DFT results

Ta-Nb-W compound TaNbW4 (space group No. 164), (10-10) surface plane, 11.7 Å thin film
functional: HSE06
remark: doubtful: it includes the strain energy of another functional's geometry
surface energy: 3.75 J/m²